| Formula | Space group | System | Theory | Remark | Result |
|---|---|---|---|---|---|
| Cr1 Pt6 W1 | P-6m2 | - | DFT-r2SCAN | - | volume per atom 15.1 Å³/atom |
| ordered Ga0.5Al0.5As | Cm | - | DFT-r2SCAN | - | ρ 4.482 g/cm^3; nearest-neighbor distance averaged over all atoms 2.453 angstrom; unit cell dimension a 14.89 angstrom; cell parameter along the b axis 4.003 angstrom; lattice constant c 9.560 angstrom; β (conventional cell) 105.9 degrees |
| As2 B2 N1 Sb1 | Imm2 | P = 3 GPa | vdW-DF-C09 | - | DOS near EF (about ±0.2 eV) 0.234 states/eV per atom |
| S3 W1 | Pm-3m | under uniaxial strain of +1% in the [111] direction, other dimensions fixed | DFT-r2SCAN | - | nearest-neighbor distance averaged over all atoms 2.341 angstrom; d_min(S–first shell) 2.341 angstrom; maximum first-shell bond length around sulfur 2.341 angstrom |
| Au2 Ca1 | P6/mmm | - | DFT-HSE06 | - | DOS near EF (about ±0.2 eV) 0.266 states/eV per atom |
| As2 B3 In1 N2 | Pmm2 | - | PET-MAD-S 1.6+D3(BJ) (machine-learned potential) | - | volume per atom 15.3 Å³/atom |
| Cu2SnSeS2 | Cc | - | DFT-PBEsol | - | lowest zone-center optical phonon frequency (negative if imaginary) 50.58 cm-1 |
| Co1 Pd7 Si2 | I4/mmm | - | DFT-PBEsol | doubtful | ΔEf -0.41 eV/atom |
| In4 O3 | I4/mmm | - | DFT-r2SCAN | - | DOS near EF (about ±0.2 eV) 0.280 states/eV per atom |
| ordered Zr0.5Ti0.5N | C2 | - | mBEEF | - | DOS near EF (about ±0.4 eV) 0.406 states/eV per atom |
| NiAgCuAl | Pmmm | - | DFT-r2SCAN | - | volume per atom 13.1 Å³/atom |
| ordered Hg0.2Cd0.8S | I-4 | - | DFT-r2SCAN | - | directional harmonic mean hole mass ⟨1/mh*⟩⁻¹ 0.294 m_e |
| Ca1 Ga1 Pd1 | P21/c | - | DFT-PBEsol | - | θD^el 271.2 K |
| Ca1 Ge2 Mn1 Ru1 | I-4m2 | ferromagnetic alignment | DFT-r2SCAN | - | magnetic moment 0.58 Bohr magnetons per atom |
| Al3 O1 | P6322 | - | RPA@r²SCAN | - | ΔEf -0.66 eV/atom |
| Fe4Ti3Si | Im-3m | - | rSCAN | - | theoretical VBM–CBM gap 0.00 eV |
| Cs2 F6 K1 Ti1 | Fm-3m | ε_biax = -2.25% in the (111) plane | DFT (LDA) | - | spin polarisation of the electronic states near the Fermi level 100 %; maximum local spin moment 0.697 μB |
| VMnFeMg | P4/nmm | - | r²SCAN+rVV10 | doubtful | theoretical VBM–CBM gap 0.00 eV |
| C15H7Cl2N4O2 | P21/c | P = 1 GPa | rVV10 | doubtful: the gap is so narrow that the bands may be inverted | directional harmonic mean hole mass ⟨1/mh*⟩⁻¹ 0.827 m_e |
| hexagonal Ni3In | - | under uniaxial strain of -2.4% in the [0001] direction, other dimensions fixed | PBEsol+DMFT | - | long-time d-shell moment in the paramagnet (maximum over sites) 0.166 μB; largest unscreened (instantaneous) d-shell local moment 0.999 μB; quasi-particle mass in units of the bare band mass 1.806 |
| Cu3 Nb1 V2 | P4/mmm | - | SevenNet-0 (machine-learned potential) | - | Hill shear modulus 38.30 GPa; Hill Young's modulus EH 105.3 GPa; C11 166.6 GPa; C12 112.1 GPa; C13 134.8 GPa; C33 175.1 GPa |
| La6HfSc2 | C2/m | C2/m order with 67% unlike pairs | DFT-HSE06 | doubtful: it includes the strain energy of another functional's geometry | relative energy E_rel (reference: Immm ordering) 3.362 meV per atom |
| Cd2 Ga2 Sn3 | C2/c | P-1 ordering, 75% unlike pairs | DFT-HSE06 | - | theoretical VBM–CBM gap 0.00 eV |
| monoclinic ZrO2 | P21/c | +4.5% shear strain between [010] and [100] | DFT-PBEsol | - | strain energy Es 9.637 meV per atom; shear stress 5.861 GPa |
| C5 Si2 Ti1 V2 | P3m1 | ε_biax = +0.5% in the (0001) plane | DFT-PBEsol | - | theoretical VBM–CBM gap 0.00 eV |
| Hg4 Pb1 S3 Te2 | I4/mmm | - | DFT-r2SCAN | - | DOS near EF (about ±0.2 eV) 0.317 states/eV per atom |
| Pb5 S5 Se1 Sn1 | Pm | - | PET-OMat-S (machine-learned potential) | - | ΔEf -0.53 eV/atom |
| Na2FeC5N6H4O3 | Pnnm | -1% biaxial strain in the (001) plane | DFT-r2SCAN | doubtful | directional harmonic mean hole mass ⟨1/mh*⟩⁻¹ 5.734 m_e |
| Ni1 V4 | Fmmm | - | SevenNet-0 (machine-learned potential) | - | volume per atom 13.0 Å³/atom |
| Mn1 Pd6 Ti1 | P4/mmm | - | DFT-PBEsol | without LO-TO splitting | maximum zone-center phonon frequency (no LO-TO splitting) 225 cm-1 |
| Co2 Ni1 Ru1 | Cm | P = 4 GPa | DFT-PBEsol | - | theoretical VBM–CBM gap 0.00 eV |
| Ir1 Ta7 | Pm-3 | - | SevenNet-0 (machine-learned potential) | without LO-TO splitting | maximum zone-center phonon frequency (no LO-TO splitting) 181 cm-1 |